Calculated properties

| compound | symmetry | functional | long-wavelength refractive index | electronic part of the relative permittivity (ε_el) | refractive index at a wavelength of 589 nm | long-wavelength birefringence | double refraction for 589 nm light | Abbe number V_d |
|---|---|---|---|---|---|---|---|---|
| C7H7KO6S | P-1, #2 | r2SCAN+rVV10 shifted to the HSE06 gap | 1.71 | 2.93 | 1.75 | 0.302 | 0.353 | 23 |